DFT results

Task: estimate the HSE06 result for K$_5$Br$_7$ (C2/m, no. 12).
Answer: calculated E$_{gap}$ 3.24 eV

Task: estimate the r2SCAN result for Ca3Al2As4 (C2/c).
Answer: formation enthalpy -1.15 eV atom⁻¹

Task: estimate the r2SCAN result for AgZnGaS$_3$ (Cm, no. 8).
Answer: magnetic moment 0.00 Bohr magnetons per atom

Task: estimate the HSE06+D3 result for TlAsTe$_2$ (R-3m, no. 166).
Answer: atomic volume 28.5 Å³/atom